Simulation summary

## SiO2 on Si3N4, N atom (bonded to 3 Si at 1.66 to 1.84 Å; 2.8 Å from the defect's centre; 0.9 Å into the amorphous Si3N4 from the interface) at an O vacancy (charge -2; 0.4 Å into the amorphous SiO2 from the interface) in a stack
r2SCAN ΔSCF on HSE06 geometries results
remark: atoms' shifts narrowly missed their lab check; one small model of the interface; the carrier is trapped on other atoms nearby
defect-induced shift in the N 1s binding energy of the same atom: -2.68 eV

## Si3N4/Al0.25Ga0.75N (polar faces), N atom (bonded to 2 Si at 1.66 to 1.71 Å with an angle of 151°; 2.8 Å from the defect's centre; 1.4 Å into the amorphous Si3N4 from the interface at the N face (000-1) of Al0.25Ga0.75N) at an N dangling bond (backed by two Ga and one Al) (charge -1; 0.7 Å into the Al0.25Ga0.75N from the interface at the N face (000-1) of Al0.25Ga0.75N) in a stack
PBEsol ΔSCF on HSE06 geometries results
remark: atoms' shifts narrowly missed their lab check; one small model of the interface; the defect has rebonded away from its first site; includes this model's interface dipole
N 1s binding energy shift referenced to the average in the interior of defect-free Al0.25Ga0.75N: -1.65 eV
nitrogen 1s chemical shift excluding final-state screening, referred to the average photoemission line inside the Al0.25Ga0.75N without the defect: -1.94 eV
N 1s CLS, final-state term (zero at the mean line inside defect-free Al0.25Ga0.75N): 0.29 eV